Computed values

With VASP (PBEsol, Makov-Payne), we obtain for selenium-doped Al$_{32}$Ga$_{16}$N$_{48}$ subjected to +1.3% strain a depth of the (+/−) level of -0.504 eV, an effective correlation energy U_eff of 1.10 eV and an E$_{opt}$ of 0.201 eV. Calculations on carbon-doped Al$_{32}$Ga$_{14}$B$_2$N$_{48}$ subjected to −2% strain with VASP (PBEsol, Makov-Payne) yield a depth of the (+/−) level of 0.330 eV and an E$_{opt}$ of 1.65 eV. Calculations on the carbon defect in Al$_{17}$Ga$_{28}$In$_3$N$_{48}$ with HSE (32% exact exchange) with Kumagai-Oba charge correction yield a depth of the (+/−) level of 0.380 eV, an effective correlation energy U_eff of 0.599 eV and an E$_{opt}$ of 1.45 eV. With our DFT code (r²SCAN, Freysoldt), we obtain for S in Al48N48 a depth of the (+/−) level of 0.0305 eV and an E$_{opt}$ of 0.645 eV.